Simulation summary

1. PdGeS₃, substitutional Au on the Pd site (Au_Pd) in a sheet, substituted fraction x = 1/4: MGGAC (remark: doubtful) M_tot per cell 0.500 Bohr magnetons, largest local magnetic moment (spin contribution) 0.185 Bohr magnetons
2. BeZn2SSe2 (Imm2), (100) surface, 7.6 Å film: HLE17 calculated minimum direct band gap 3.218 eV
3. HfPtSi₂ (Pmn2₁), (010)-oriented surface, 11.4 Å thick film: DFT-r2SCAN workfunction 3.94 eV
4. ordered InP₀.₇₅As₀.₂₅ (P4̄m2), neutral vacant In site (Va_In) (next to 4 P), 32 atoms per supercell: BEEF-vdW (remark: doubtful) M_tot per cell 0.167 Bohr magnetons, largest local magnetic moment (spin contribution) 0.015 Bohr magnetons
5. LaTaO4 (I41/a), (101) surface, 14.6 Å film: DFT-r2SCAN γ_surf 1.05 J m⁻²
6. Sr₂Au₂Sb (P4/mbm): DFT-PBEsol elastic modulus C33 83.21 GPa, elastic modulus C44 23.99 GPa, frequency of the highest optical mode at Γ in the computed cell 155.0 cm-1, Voigt-Reuss-Hill Poisson ratio ν_VRH 0.321, polycrystalline longitudinal elastic wave velocity v_l 3.085 km/s, transverse wave speed c_T in a polycrystalline solid 1.583 km/s
7. Nb₂PtAl₃ (P6₃/mmc), (101̄0)-oriented surface, 9.0 Å thick film: DFT-HSE06 density of states within about 0.2 eV of the Fermi energy 0.470 states/eV per atom
8. CaZnAsH (R3̄m), neutral antisite As on the Zn sublattice (As_Zn), 56 atoms per supercell: RS-DDH M_tot per cell 1 Bohr magnetons, largest local magnetic moment (spin contribution) 0.175 Bohr magnetons
9. Ba₄SbI₅ (C2/m): DFT-r2SCAN minimum distance between any two atoms 3.447 Å
10. NbS (P3m1), substitutional Cr on the Nb site (Cr_Nb), substituted fraction x = 1/18: PBEsol+DMFT largest screened d-shell local moment in the paramagnetic phase 3.904 Bohr magnetons, largest instantaneous d-shell moment m_inst 4.068 Bohr magnetons
11. Co₂Ni₃Al₂ (C2/m), (100)-oriented surface, 7.5 Å thick film: DFT-HSE06 (remark: doubtful: the cells may be in different spin or electronic states, so their differences needn't come from the stated change) net spin moment 0.67 μB per atom
12. GeCu₂O₄ (Fddd), substitutional Ta on the Ge site (Ta_Ge), substituted fraction x = 1/4: DFT-r2SCAN (remark: not the ground state) M_tot per cell 7 Bohr magnetons, largest local magnetic moment (spin contribution) 0.602 Bohr magnetons
13. Ta₃Al₂C (P4₁32), substitutional Tl on the Al site (Tl_Al), substituted fraction x = 1/16: r2SCAN+rVV10 substitution energy 1.93 eV
14. KAuHgS2 (P-1), Mg substituting for Au, 1 in 6: DFT-PBEsol calculated largest E_g near the Fermi energy 1.369 eV, calculated occupied-unoccupied gap 0.000 eV
15. Ag₂SnTe₃ (Cc): DFT-PBEsol B_0 44 GPa
16. In₆Ga₂Bi (C2/m): DFT-PBEsol (remark: without LO-TO splitting) ω_max(Γ) 111 cm-1
17. La₆BiAs₃Te₂ (P1̄), substitutional K on the La site (K_La) (next to 3 As, 2 Bi and 1 Te), substituted fraction x = 1/18: DFT-HSE06 density of states within about 0.4 eV of the Fermi energy 0.243 states/eV per atom
18. ordered Cd₀.₅Zn₀.₅S (I4̄2d): PET-OMAD-S (machine-learned potential) ΔH_f -0.73 eV atom⁻¹
19. NbRh (P2₁/m), (010)-oriented surface, 6.8 Å thick film: DFT-r2SCAN mean nearest-neighbour distance 2.602 Å, slab thickness between the outermost nuclei 4.525 Å, minimum distance between any two atoms 2.600 Å
20. Ba2VO4 (I4/mmm): SevenNet-l3i5 (machine-learned potential) (remark: without LO-TO splitting) ω_max(Γ) 546 cm-1
21. CaScAuTe₃ (P2₁/m), (010)-oriented surface, 10.3 Å thick film: DFT-r2SCAN ionization potential (IP) 4.62 eV
22. ordered ZnSn₀.₅Ge₀.₅N₂ (I4̄), substitutional In on the Zn site (In_Zn) (site 1 of 2), substituted fraction x = 1/8: DFT-r2SCAN substitution energy 1.48 eV
23. Ta₄AlB₁₀ (P6/mmm), substitutional Ti on the Ta site (Ti_Ta) (site 1 of 2), doped with 25% titanium: r2SCAN+SOC density of states within about 0.4 eV of the Fermi energy 0.203 states/eV per atom
24. Co₆PdNi (P3m1), (112̄0)-oriented surface, 5.0 Å thick film: HSEsol (remark: doubtful: it includes the strain energy of another functional's geometry) γ_surf 1.81 J m⁻²